r2SCAN+rVV10 predicts that a short-circuited TiN(111)/Al0.67Sc0.33N(0001)/TiN(111) capacitor with a wurtzite film and Ti-terminated electrodes (8 cation planes thick, ordered alloy with zigzag chains of the rarer cation, rock-salt TiN strained to fit the film, abrupt single-domain model, polarized from bottom to top, with one added N atom in the bottom electrode, one per 55 Å², neutral cell, planes counted from the interface that the polarization points away from) (remark: not checked against measurements; the electrode is strained by up to 5.6%; an electrode reconstructed; the added atom left the layer that it was put in) has a mean net Bader charge on the cations of cation layer 1 of 2.15 e, a mean net Bader charge on the cations of cation layer 2 of 2.23 e, a mean net Bader charge on the cations of cation layer 3 of 2.23 e, a mean net Bader charge on the cations of cation layer 4 of 2.23 e, a mean net Bader charge on the cations of cation layer 5 of 2.23 e and a mean net Bader charge on the cations of cation layer 6 of 2.23 e.
r2SCAN+rVV10 predicts that a shorted capacitor of wurtzite Al0.67Sc0.33N (0001) on Pt(111) and under W-ended WN(0001) (8 cation planes thick, ordered alloy with zigzag chains of the rarer cation, fcc Pt and NiAs-type WN strained to fit the film, abrupt single-domain model, polarized toward the top interface, planes counted from the interface that the polarization points away from) (remark: not checked against measurements) has a mean net Bader charge on the cations of cation layer 1 of 2.23 e, a mean net Bader charge on the cations of cation layer 2 of 2.23 e, a mean net Bader charge on the cations of cation layer 3 of 2.23 e, a mean net Bader charge on the cations of cation layer 4 of 2.23 e, a mean net Bader charge on the cations of cation layer 5 of 2.23 e and a mean net Bader charge on the cations of cation layer 6 of 2.23 e.
r2SCAN+rVV10 predicts that a shorted capacitor of tetragonal (P4mm) PbTiO3 (001) between Ru-ended RuAl(001) electrodes (16 cation planes thick, ending in TiO2 below and PbO above, CsCl-type RuAl strained to fit the film, abrupt single-domain model, polarized away from the top interface, planes counted from the interface that the polarization points away from) (remark: not checked against measurements; the electrode is strained by up to 8.0%) has a mean net Bader charge on the cations of cation layer 1 of 1.32 e, a mean net Bader charge on the cations of cation layer 2 of 2.28 e, a mean net Bader charge on the cations of cation layer 3 of 1.43 e, a mean net Bader charge on the cations of cation layer 4 of 2.29 e, a mean net Bader charge on the cations of cation layer 5 of 1.43 e and a mean net Bader charge on the cations of cation layer 6 of 2.29 e.
r2SCAN+rVV10 predicts that a shorted capacitor of polar (Pca21) Hf0.5Zr0.5O2 (001) between Ti-ended TiN(111) electrodes (8 cation planes thick, ordered alloy, rock-salt TiN strained to fit the film, single domain, polarization counted from cubic fluorite, with Al in place of all the outermost cations and 1/2 O removed for each outermost cation at its top interface, polarized toward the top interface, planes counted from the interface that the polarization points away from) (remark: not checked against measurements; an interface reacted) has a mean net Bader charge on the cations of cation layer 1 of 2.19 e, a mean net Bader charge on the cations of cation layer 2 of 2.67 e, a mean net Bader charge on the cations of cation layer 3 of 2.67 e, a mean net Bader charge on the cations of cation layer 4 of 2.67 e, a mean net Bader charge on the cations of cation layer 5 of 2.67 e and a mean net Bader charge on the cations of cation layer 6 of 2.67 e.
r2SCAN+rVV10 predicts that a ferroelectric Pca2_1 HfO2(111) film sandwiched between Ru(0001) electrodes under short-circuit conditions (6 cation planes thick, hcp Ru strained to fit the film, abrupt single-domain model, polarization counted from cubic fluorite, with 1/2 O removed for each outermost cation at its top interface, polarized toward the top interface, planes counted from the interface that the polarization points away from) (remark: not checked against measurements) has a mean net Bader charge on the cations of cation layer 1 of 2.56 e, a mean net Bader charge on the cations of cation layer 2 of 2.66 e, a mean net Bader charge on the cations of cation layer 3 of 2.66 e, a mean net Bader charge on the cations of cation layer 4 of 2.66 e, a mean net Bader charge on the cations of cation layer 5 of 2.66 e and a mean net Bader charge on the cations of cation layer 6 of 2.29 e.
r2SCAN+rVV10 predicts that a short-circuited LaNiO3/KNbO3/LaNiO3 (001) capacitor with a tetragonal P4mm film and LaO-terminated electrodes (17 cation planes thick, ending in NbO2, cubic perovskite LaNiO3 strained to fit the film, started as one domain, polarity named as it started, planes counted from the interface that the polarization points away from) (remark: not checked against measurements; the film split into two opposed domains, so its polarization and field are only means) has a mean net Bader charge on the cations of cation layer 1 of 2.80 e, a mean net Bader charge on the cations of cation layer 2 of 0.83 e, a mean net Bader charge on the cations of cation layer 3 of 2.85 e, a mean net Bader charge on the cations of cation layer 4 of 0.83 e, a mean net Bader charge on the cations of cation layer 5 of 2.85 e and a mean net Bader charge on the cations of cation layer 6 of 0.83 e.
r2SCAN+rVV10 predicts that the Nb(111)/wz-Al0.67Sc0.33N(0001)/Nb(111) heterostructure under short-circuit conditions (8 cation planes thick, ordered alloy with zigzag chains of the rarer cation, bcc Nb strained to fit the film, abrupt single-domain model, planes counted from the interface that the polarization points away from) (remark: not checked against measurements; the electrode is strained by up to 5.3%) has a mean net Bader charge on the cations of cation layer 1 of 2.18 e, a mean net Bader charge on the cations of cation layer 2 of 2.23 e, a mean net Bader charge on the cations of cation layer 3 of 2.23 e, a mean net Bader charge on the cations of cation layer 4 of 2.23 e, a mean net Bader charge on the cations of cation layer 5 of 2.23 e and a mean net Bader charge on the cations of cation layer 6 of 2.23 e.
r2SCAN+rVV10 predicts that the W(110)/wz-Al0.75Y0.25N(0001)/W(110) heterostructure under short-circuit conditions (8 cation planes thick, ordered alloy with zigzag chains of the rarer cation, bcc W strained to fit the film, single domain, planes counted from the interface that the polarization points away from) (remark: not checked against measurements; the electrode is strained by up to 5.4%; an interface reacted) has a mean net Bader charge on the cations of cation layer 1 of 2.25 e, a mean net Bader charge on the cations of cation layer 2 of 2.28 e, a mean net Bader charge on the cations of cation layer 3 of 2.28 e, a mean net Bader charge on the cations of cation layer 4 of 2.28 e, a mean net Bader charge on the cations of cation layer 5 of 2.28 e and a mean net Bader charge on the cations of cation layer 6 of 2.28 e.